Simulation summary

Sb2Te2Se (Cm, #8) by HSE06+D3(BJ) (remark: doubtful: it includes the strain energy of another functional's geometry) => energy of mixing ΔE_mix (reference states: Sb2Te3 and Sb2Se3, both in space group R-3m) 11.87 meV per atom